First-principles data

DLPNO-CCSD(T)/CBS//B3LYP-D4 plus ωB97M-V/SMD solvation run on Si-Si oxidation in SiH2(OH)-SiH3 (Si cluster model) by aqueous H2O2 + HCl, nonconcerted oxidation, 3 additional explicit H₂O, 1 M preformed etchant complex (remark: this method missed its lab check) finished: activation free energy at 25 °C (largest rise from the reactants or any earlier minimum) = 89.7 kJ/mol, common logarithm of the transition-state theory (TST) rate per bond per second with 1 molar pre-associated etchant at 25 °C = -2.9
r²SCAN-D4/SMD//B3LYP-D4 run on aqueous oxidation of the Si-Sb bond of SiH2(OH)-SbH2 (a cluster model of antimony-doped silicon) by HO2⁻, 3 extra explicit H2O, [etchant] = 1 M, multistep oxidation pathway (remark: this method missed its lab check) finished: ΔG‡ at 25 °C (maximum rise in G from the reactants or any prior on- or off-path minimum) = 36.7 kJ/mol
r²SCAN-D4/SMD//B3LYP-D4 run on reaction of aqueous HF with the B(NH2)(OH)–NHB(NH2)2 cluster (BN model) breaking the B–N bond, 3 additional explicit H₂O, etchant at 1 mol L⁻¹, associative reaction path (remark: this method missed its lab check; probably overstates the barrier, as another protonated group would leave first) finished: activation free energy at 25 °C (largest rise from the reactants or any earlier minimum) = 36.0 kJ/mol, common logarithm of the transition-state theory (TST) rate per bond per second in 1 molar etchant at 25 °C = 6.5
ωB97M-V/C-PCM//B3LYP-D4 run on aqueous-phase H3PO4 attack cleaving the Ta–N linkage of the TaO(OH)2-NHTaO(OH)2 cluster representing an oxidized tantalum nitride surface, microsolvated by 3 additional H2O, etchant at 1 M, associative route (new group binds the metal first), not the lowest identified (remark: this method missed its lab check; the metal has fewer neighbors than in many solids, so may react far more easily than its film; the metal may hold too few waters; ωB97M-V's barriers on metals are below measured ones; forms with a further bridge, which can be much lower, were left out) finished: activation free energy at 25 °C (largest rise from the reactants or any earlier minimum) = 75.6 kJ/mol
r²SCAN-D4/SMD//B3LYP-D4 run on the aqueous cleavage of the Hf-O bond of Hf(OH)3-OZr(OH)3 (a cluster model of doped or mixed HfO2) by H2O2 (keeping its O-O bond), 3 further explicit waters, etchant at 1 mol/L, an alternative to the lowest path found, a path on which the metal first binds the new group (remark: this method missed its lab check; the metal has fewer neighbors than in many solids, so may react far more easily than its film; the metal may hold too few waters; ωB97M-V's barriers on metals are below measured ones; forms with a further bridge, which can be much lower, were left out) finished: activation free energy at 25 °C (largest rise from the reactants or any earlier minimum) = 54.7 kJ/mol
ωB97M-V/SMD//B3LYP-D4 run on the aqueous cleavage of the Zr-O bond of Zr(OSiH3)2(OH)-OSiH3 (a cluster model of a silicate of Zr) by acid hydrolysis with H3O⁺, 3 further explicit waters, etchant at 1 mol/L, hydrolysis (remark: this method missed its lab check; the metal has fewer neighbors than in many solids, so may react far more easily than its film; the metal may hold too few waters; ωB97M-V's barriers on metals are below measured ones; forms with a further bridge, which can be much lower, were left out) finished: activation free energy at 25 °C (largest rise from the reactants or any earlier minimum) = 46.3 kJ/mol, common logarithm of the transition-state theory (TST) rate per bond per second in 1 molar etchant at 25 °C = 4.7
PBE0-D3(BJ)/SMD//B3LYP-D4 run on the aqueous cleavage of the Si-O bond of Si(OSiH3)2(OH)-OSiH3 (a cluster model of SiO2) by H3PO4 with H3O⁺, 3 further explicit waters, etchant at 1 mol/L, its parts already together, an alternative to the lowest path found, associative path (remark: this method missed its lab check) finished: activation free energy at 25 °C (largest rise from the reactants or any earlier minimum) = 77.7 kJ/mol
PBE0-D3(BJ)/SMD//B3LYP-D4 run on attack of HF2⁻, accompanied by NH4⁺, that cleaves the Si–O bond of Si(OSiH3)2(OH)-OH (a molecular model of SiO2) in water, with 3 extra waters treated explicitly, 1 mol L⁻¹ preassembled etchant, via an associative path other than the lowest path identified (remark: this method missed its lab check) finished: activation free energy at 25 °C (largest rise from the reactants or any earlier minimum) = 68.7 kJ/mol
ωB97M-V/SMD//B3LYP-D4 run on wet-etch step in which HF in water breaks the In-P bond of the InP cluster model In(OH)2(H2O)-PH2, pathway with the entering group first bound to the metal, at 1 M etchant with 6 more explicit waters (remark: this method missed its lab check; the metal has fewer neighbors than in many solids, so may react far more easily than its film; the metal may hold too few waters; ωB97M-V's barriers on metals are below measured ones) finished: ΔG‡ at 25 °C (maximum rise in G from the reactants or any prior on- or off-path minimum) = 90.4 kJ/mol, common logarithm of the transition-state theory (TST) rate per bond per second in 1 molar etchant at 25 °C = -3.0
r²SCAN-D4/SMD//B3LYP-D4 run on cleavage of the Si–N bond of the silicon nitride cluster model SiF3-NHSiH3 by H3PO4 in aqueous solution, 1 extra explicit H2O, etchant concentration 1 mol/L, stepwise via adduct (remark: this method missed its lab check; ωB97M-V's Si-N barriers are far below those from measured etch rates) finished: activation free energy at 25 °C (largest rise from the reactants or any earlier minimum) = 47.6 kJ/mol, common logarithm of the transition-state theory (TST) rate per bond per second in 1 molar etchant at 25 °C = 4.4
ωB97M-V/SMD//B3LYP-D4 run on wet-etch step in which HF in water breaks the Mo-O bond of the MoO3 cluster model MoO2(OH)-OMoO2OH, no further explicit waters, etchant at 1 mol/L, a path on which the metal first binds the new group (remark: this method missed its lab check; the metal has fewer neighbors than in many solids, so may react far more easily than its film; the metal may hold too few waters; ωB97M-V's barriers on metals are below measured ones; forms with a further bridge, which can be much lower, were left out) finished: activation free energy at 25 °C (largest rise from the reactants or any earlier minimum) = 41.6 kJ/mol, common logarithm of the transition-state theory (TST) rate per bond per second in 1 molar etchant at 25 °C = 5.5
ωB97M-V/SMD//B3LYP-D4 run on aqueous cleavage of the Si-N bond of SiCl(OH)2-NHSiH3 (a cluster model of nitride with leftover Cl) by F⁻ with NH4⁺, associative mechanism, 3 additional explicit waters, preformed etchant complex at 1 mol/L (remark: this method missed its lab check; ωB97M-V's Si-N barriers are far below those from measured etch rates) finished: activation free energy at 25 °C (largest rise from the reactants or any earlier minimum) = 66.1 kJ/mol, common logarithm of the transition-state theory (TST) rate per bond per second with 1 molar pre-associated etchant at 25 °C = 1.2
PBE0-D3(BJ)/SMD//B3LYP-D4 run on the aqueous cleavage of the Si-O bond of Si(CH=CH2)(CH3)2-OSiH3 (a cluster model of a silylated oxide or low-k film) by water (helped by H3PO4), 3 further explicit waters, etchant at 1 mol/L, an alternative to the lowest path found, direct path with no adduct (remark: this method missed its lab check) finished: activation free energy at 25 °C (largest rise from the reactants or any earlier minimum) = 105.5 kJ/mol
PBE0-D3(BJ)/SMD//B3LYP-D4 run on the aqueous cleavage of the Si-O bond of Si(OH)F2-OSiH3 (a cluster model of SiO2) by acid hydrolysis with H3O⁺, 2 further explicit waters, etchant at 1 mol/L, associative path (remark: this method missed its lab check; probably too high, as the hydronium must stay beside the bond) finished: activation free energy at 25 °C (largest rise from the reactants or any earlier minimum) = 75.9 kJ/mol, common logarithm of the transition-state theory (TST) rate per bond per second in 1 molar etchant at 25 °C = -0.5
ωB97M-V/C-PCM//B3LYP-D4 run on HF attack, with H3O⁺, on the Si-Si bond of SiH(OH)-Si in water, at an edge site of a ten-atom Si cluster capped with H that models a Si(100) surface, with 3 extra waters treated explicitly, 1 mol L⁻¹ preassembled etchant, via an associative path other than the lowest path identified (remark: this method missed its lab check) finished: activation free energy at 25 °C (largest rise from the reactants or any earlier minimum) = 120.2 kJ/mol
DLPNO-CCSD(T)/CBS//B3LYP-D4 plus ωB97M-V/SMD solvation run on neutral Si–O bond hydrolysis in SiF3–OSi(OH)3 (SiO2 cluster model) in water, associative path, 1 extra explicit water, pure water (remark: this method missed its lab check; the vibrations don't confirm a saddle) finished: activation free energy at 25 °C (largest rise from the reactants or any earlier minimum) = 62.9 kJ/mol, log10 of the Eyring rate constant per bond (s⁻¹) in pure water at 25 °C = 1.8
PBE0-D3(BJ)/SMD//B3LYP-D4 run on the aqueous cleavage of the Si-N bond of Si(NH2)2(OH)-NHSiH3 (a cluster model of silicon nitride) by HF with acetic acid, 3 further explicit waters, etchant at 1 mol/L, its parts already together, associative path (remark: this method missed its lab check; probably overstates the barrier, as another protonated group would leave first; ωB97M-V's Si-N barriers are far below those from measured etch rates) finished: activation free energy at 25 °C (largest rise from the reactants or any earlier minimum) = 26.0 kJ/mol, common logarithm of the transition-state theory (TST) rate per bond per second with 1 molar pre-associated etchant at 25 °C = 8.2
DLPNO-CCSD(T)/CBS//B3LYP-D4 plus ωB97M-V/SMD solvation run on SiH(SiH3)F-SiH3 + ClO⁻ reaction in water (Si–Si bond oxidation, silicon cluster model), 3 extra explicit H2O, [etchant] = 1 M, multistep oxidation pathway (remark: this method missed its lab check; only the oxidant's O transfer was searched, and its Cl transfer may be much faster) finished: activation free energy at 25 °C (largest rise from the reactants or any earlier minimum) = 39.6 kJ/mol, common logarithm of the transition-state theory (TST) rate per bond per second in 1 molar etchant at 25 °C = 5.9
LC-ωPBE-D3(BJ)/SMD//B3LYP-D4 run on the aqueous cleavage of the Si-C bond of Si(OSiH3)2(OH)-CH3 (a cluster model of a low-k organosilicate) by water (helped by NH3), 3 further explicit waters, etchant at 1 mol/L, associative path (remark: this method missed its lab check) finished: activation free energy at 25 °C (largest rise from the reactants or any earlier minimum) = 168.9 kJ/mol, common logarithm of the transition-state theory (TST) rate per bond per second in 1 molar etchant at 25 °C = -16.8
ωB97M-V/C-PCM//B3LYP-D4 run on attack of HF2⁻, accompanied by NH4⁺, that cleaves the Hf–O bond of Hf(OH)3-OHf(OH)3 (a molecular model of HfO2) in water, microsolvated by 3 additional H2O, c(preassociated etchant) = 1 mol/L, entering ligand first adds to the metal center (remark: this method missed its lab check; the metal has fewer neighbors than in many solids, so may react far more easily than its film; the metal may hold too few waters; ωB97M-V's barriers on metals are below measured ones; forms with a further bridge, which can be much lower, were left out) finished: activation free energy at 25 °C (largest rise from the reactants or any earlier minimum) = 53.6 kJ/mol, common logarithm of the transition-state theory (TST) rate per bond per second with 1 molar pre-associated etchant at 25 °C = 3.4
ωB97M-V/C-PCM//B3LYP-D4 run on the aqueous cleavage of the Si-N bond of Si(CH2SiH3)(OH)2-NHSiH3 (a cluster model of SiCN) by H2PO4⁻, 3 further explicit waters, etchant at 1 mol/L, associative path (remark: this method missed its lab check; ωB97M-V's Si-N barriers are far below those from measured etch rates) finished: activation free energy at 25 °C (largest rise from the reactants or any earlier minimum) = 69.2 kJ/mol, common logarithm of the transition-state theory (TST) rate per bond per second in 1 molar etchant at 25 °C = 0.7
ωB97M-V/C-PCM//B3LYP-D4 run on HF2⁻ attack on a Si(OH)2F-GeH3 cluster representing SiGe with Si–Ge bond rupture in aqueous medium, 3 additional explicit H₂O, etchant at 1 mol L⁻¹, associative reaction path (remark: this method missed its lab check; ωB97M-V's barriers for Ge and SiGe are far above those from measured etch rates) finished: activation free energy at 25 °C (largest rise from the reactants or any earlier minimum) = 36.5 kJ/mol, common logarithm of the transition-state theory (TST) rate per bond per second in 1 molar etchant at 25 °C = 6.4
ωB97M-V/SMD//B3LYP-D4 run on Si–H bond cleavage in SiF3-H via acid hydrolysis with H3O⁺ in water, 1 M etchant, 3 more waters treated explicitly, associative channel, distinct from the lowest-lying path found (remark: this method missed its lab check; probably too high, as the hydronium must stay beside the bond) finished: activation free energy at 25 °C (largest rise from the reactants or any earlier minimum) = 105.9 kJ/mol
LC-ωPBE-D3(BJ)/SMD//B3LYP-D4 run on aqueous hydrolysis of the silicon model compound Si(OH)3-Si(SiH3)3 at the Si-Si bond, microsolvated by 3 additional waters, in pure water, associative channel (remark: this method missed its lab check) finished: activation free energy at 25 °C (largest rise from the reactants or any earlier minimum) = 83.2 kJ/mol, log10 of the Eyring rate constant per bond (s⁻¹) in pure water at 25 °C = -1.8
LC-ωPBE-D3(BJ)/SMD//B3LYP-D4 run on aqueous hydrolysis of the silicon model compound SiF3-Si(OH)3 at the Si-Si bond, microsolvated by 3 additional waters, in pure water, associative channel (remark: this method missed its lab check) finished: activation free energy at 25 °C (largest rise from the reactants or any earlier minimum) = 108.5 kJ/mol, log10 of the Eyring rate constant per bond (s⁻¹) in pure water at 25 °C = -6.2
LC-ωPBE-D3(BJ)/SMD//B3LYP-D4 run on aqueous-phase scission by H3PO4 of the phosphorus–oxygen bond in PO(OH)2-OPO(OH)2 (a cluster representing phosphorus-doped silica glass), 3 additional explicit H₂O, etchant at 1 mol L⁻¹, associative reaction path (remark: this method missed its lab check) finished: activation free energy at 25 °C (largest rise from the reactants or any earlier minimum) = 106.9 kJ/mol, common logarithm of the transition-state theory (TST) rate per bond per second in 1 molar etchant at 25 °C = -5.9
PBE0-D3(BJ)/SMD//B3LYP-D4 run on the aqueous cleavage of the Si-C bond of Si(CH3)(OH)2-CH3 (a cluster model of a low-k organosilicate) by F⁻, 3 further explicit waters, etchant at 1 mol/L, an alternative to the lowest path found, dissociative path (remark: this method missed its lab check; rough, as a constrained structure stands in for a saddle) finished: activation free energy at 25 °C (largest rise from the reactants or any earlier minimum) = 195.2 kJ/mol
PBE0-D3(BJ)/SMD//B3LYP-D4 run on cleavage of the Si–N bond of the silicon nitride cluster model SiF3-N(SiH3)2 by HF in aqueous solution, 4 additional explicit H₂O, etchant at 1 mol L⁻¹, associative reaction path (remark: this method missed its lab check; rough, as its top isn't a saddle; ωB97M-V's Si-N barriers are far below those from measured etch rates) finished: activation free energy at 25 °C (largest rise from the reactants or any earlier minimum) = 37.1 kJ/mol, common logarithm of the transition-state theory (TST) rate per bond per second in 1 molar etchant at 25 °C = 6.3
ωB97M-V/SMD//B3LYP-D4 run on wet-etch step in which H3PO4 in water breaks the Si-O bond of the SiO2 cluster model SiF3-OSi(OH)3, with 1 additional explicit H₂O, etchant 1 mol/L, alternative associative mechanism, not the lowest-barrier path found (remark: this method missed its lab check; rough, as a constrained structure stands in for a saddle) finished: activation free energy at 25 °C (largest rise from the reactants or any earlier minimum) = 51.0 kJ/mol
DLPNO-CCSD(T)/CBS//B3LYP-D4 plus ωB97M-V/SMD solvation run on the aqueous cleavage of the Si-N bond of SiF3-NHSiH3 (a cluster model of silicon nitride) by HF, no further explicit waters, etchant at 1 mol/L, associative path (remark: this method missed its lab check; ωB97M-V's Si-N barriers are far below those from measured etch rates) finished: activation free energy at 25 °C (largest rise from the reactants or any earlier minimum) = 92.4 kJ/mol, common logarithm of the transition-state theory (TST) rate per bond per second in 1 molar etchant at 25 °C = -3.4
ωB97M-V/C-PCM//B3LYP-D4 run on Si–N bond cleavage by aqueous H2PO4⁻ in the silicon nitride cluster model Si(NHSiH3)2(NH2)-NH2, 3 additional explicit H₂O, etchant at 1 mol L⁻¹, associative reaction path (remark: this method missed its lab check; ωB97M-V's Si-N barriers are far below those from measured etch rates) finished: activation free energy at 25 °C (largest rise from the reactants or any earlier minimum) = 53.8 kJ/mol, common logarithm of the transition-state theory (TST) rate per bond per second in 1 molar etchant at 25 °C = 3.4
ωB97M-V/SMD//B3LYP-D4 run on hydrolysis of the Si–H bond of the silicon cluster model Si(SiH3)3-H in water, cluster-continuum, 1 added explicit waters, pure H2O, direct pathway without adduct intermediate (remark: this method missed its lab check) finished: activation free energy at 25 °C (largest rise from the reactants or any earlier minimum) = 175.2 kJ/mol, log10 of the Eyring rate constant per bond (s⁻¹) in pure water at 25 °C = -17.9